Calculated properties

Crystal & Symmetry & Functional & Remark & Result \\
\hline
Y3AgAu2Zn2In & Amm2 & r²SCAN & - & electric field gradient (EFG) V_zz at indium nuclei -8.50 ×10²¹ V/m²; EFG asymmetry parameter η at the In site 0.13; In NQCC (absolute value) 159 MHz; highest-frequency In NQR line 26.4 MHz \\
ScZrGe2 & P2/c & r²SCAN & - & mean interband ε″ (800–2500 nm) 31 \\
SiO2 & C222 & r²SCAN & - & c-axis hole effective mass 39 mₑ \\
Sr2GdWO6 & C2/m & HSE & - & max. abs. magnetic moment per Gd atom (within atomic spheres) 6.85 Bohr magnetons; max. abs. magnetic moment per W atom (within atomic spheres) 0.41 Bohr magnetons \\
AgTiO(PO4) & C2/c & r²SCAN & - & CBM effective mass 2.10 mₑ \\
Pd2AgSe & Cmcm & r²SCAN & metallic, and in good metals electrons carry most of the heat & Pugh's ductility index (B/G) 5.91; compressional wave velocity 3.93 km s⁻¹; speed of sound (transverse waves) 1.46 km s⁻¹; mean sound velocity v_m 1.66 km s⁻¹; T_D 191 K; κ_min 0.57 W/mK \\
C10H22O4SeSn2 & P-1 & r²SCAN+rVV10 & - & Sn 5s orbital occupancy per atom 1.0; mean energy of the filled tin 5s states measured from the valence band edge -6.65 eV; Sn 5p orbital occupancy per atom 1.5; mean energy of the filled tin 5p states measured from the valence band edge -3.22 eV; H 1s orbital occupancy per atom 0.7; mean energy of the filled hydrogen 1s states measured from the valence band edge -5.17 eV \\
MgHfCoRh & F-43m & r²SCAN & - & interband part of Im ε(ω) at a photon energy of 0.5 eV 40; interband part of Im ε(ω) at a photon energy of 0.75 eV 29; interband part of Im ε(ω) at a photon energy of 1 eV 22; interband part of Im ε(ω) at a photon energy of 1.25 eV 21; interband part of Im ε(ω) at a photon energy of 1.5 eV 22; interband part of Im ε(ω) at a photon energy of 2 eV 20 \\
C12H8FeN2 & P21/m & r²SCAN+rVV10 & - & NN H–C separation 1.08 Å; NN N–C separation 1.16 Å; NN C–C separation 1.41 Å; NN Fe–C separation 2.01 Å \\
MgRhZn4 & Pmma & r²SCAN & - & interband part of Im ε(ω) at a photon energy of 3 eV 16; interband part of Im ε(ω) at a photon energy of 5 eV 5.1 \\
La2Pt3Cu & Fmmm & r²SCAN & - & mean interband ε″ (800–2500 nm) 20 \\
Ca2Ir4GeP3 & P-4m2 & r²SCAN & - & energy width ΔE of the hyperbolic window 0.14 eV; mean interband ε″ (800–2500 nm) 36 \\
Ca3Ni8In4 & P63mc & r²SCAN & - & electric field gradient (EFG) V_zz at calcium nuclei -1.44 ×10²¹ V/m²; EFG asymmetry parameter η at the Ca site 0.77; Ca NQCC (absolute value) 1.42 MHz; highest-frequency Ca NQR line 0.285 MHz \\
TiAl3-type Pd3Tl & I4/mmm & r²SCAN & - & bare plasma frequency ω_pl 5.75 eV; Fermi-surface rms average of v_F 7.86 ×10⁵ m/s; ρ_0λ product 11.9 ×10⁻¹⁶ Ω m²; ħω_p,min 5.46 eV; maximum plasma frequency 6.29 eV; ρλ product along the best axis 9.95 ×10⁻¹⁶ Ω m² \\
Co4Ge5 & P21/m & r²SCAN & - & (ρλ)_max (worst transport axis) 103 ×10⁻¹⁶ Ω m² \\
La4Co3In16 & P4/mmm & r²SCAN & - & La 5d orbital occupancy per atom 2.5; occupied La 5d band center relative to the Fermi level -2.28 eV; La 4f orbital occupancy per atom 0.1; occupied La 4f band center relative to the Fermi level -1.31 eV; Co 3d orbital occupancy per atom 8.0; occupied Co 3d band center relative to the Fermi level -1.42 eV \\